At the HSE12 level, Sc$_3$As$_2$Te (space group P6$_3$/mmc, #194) shows a density of states within about 0.4 eV of the Fermi level of 0.228 states/eV per atom. According to vdW-DF2, ThOs$_2$ (space group Fd$\bar{3}$m, #227) has a density of states within about 0.4 eV of the Fermi level of 1.123 states/eV per atom.